Calculated properties

Formula, Space group, Theory, Remark, Energy relative to the R3m ordering with 40% unlike pairs [meV/atom]
ordered GeSe0.5Te0.5, "Pm, No. 6", MACE-MPA-0 (machine-learned potential), doubtful: it includes the strain energy of another functional's geometry, -6.690
sodium bismuth sulfide, "Pm, No. 6", DFT-PBEsol, -, 45.64